Q: What does r2SCAN + spin-orbit coupling give for C20H26MnN4O12S2 (P-1)?
A: The magneto-crystalline anisotropy energy density K_MCA is 0.0024 MJ/m³ and the magneto-crystalline anisotropy energy E_MCA is 0.0089 meV per magnetic atom.

Task: estimate the r2SCAN+rVV10 with HSE06 band edges result for Amm2 KNbO3(100) on I-42m Ag2ZnSnS4(001).
Answer: valence band offset E_v(film) − E_v(substrate) -1.80 eV and conduction band offset E_c(film) − E_c(substrate) 0.16 eV

Q: What does r2SCAN + spin-orbit coupling give for manganese sulfate (Pnma, no. 62)?
A: The magneto-crystalline anisotropy energy density K_MCA is 0.011 MJ/m³ and the magneto-crystalline anisotropy energy E_MCA is 0.0050 meV per magnetic atom.

Task: estimate the r2SCAN + spin-orbit coupling result for tritin tetroxide (P42/mbc, no. 135).
Answer: equilibrium electron-hole pair density of the undoped crystal at 900 K 1.1e+15 per cm³

Q: What does r2SCAN give for Li2CdGeO4 (Pmn21)?
A: The orientation-averaged linear expansion coefficient α(300 K) is 9.9 ppm/K, the average linear CTE (300–1000 K) is 12.6 ppm/K, the coefficient of thermal expansion at 300 K in the full quasiharmonic approximation is 10.2 ppm/K, the Gruneisen constant at 300 K is 0.84, the isochoric temperature derivative of pressure at 300 K is 2.2 MPa/K and the volumetric expansion from zero-point vibrations relative to the static lattice is 1.32 % of volume.

Q: What does r2SCAN + spin-orbit coupling give for MgFe2SnO6 (R3, no. 146)?
A: The magneto-crystalline anisotropy energy density K_MCA is -0.074 MJ/m³ and the magneto-crystalline anisotropy energy E_MCA is -0.025 meV per magnetic atom.

Q: What does r2SCAN give for IrPtIn2 (P4/mmm, no. 123)?
A: The V_zz at the Ir nucleus is 11.8 ×10²¹ V/m², the η_Q(Ir) is 0.00, the Ir quadrupolar coupling constant C_Q (absolute value) is 232 MHz, the highest nuclear quadrupole resonance frequency of iridium is 116 MHz, the V_zz at the Pt nucleus is 7.56 ×10²¹ V/m² and the η_Q(Pt) is 0.00.

Q: What does r2SCAN+U+rVV10 give for Ag3MnBr2Cl6 (P-1, no. 2)?
A: The average Bader charge of Ag is 0.73 e, the average Bader charge of Mn is 1.59 e, the average Bader charge of Br is -0.31 e and the average Bader charge of Cl is -0.52 e.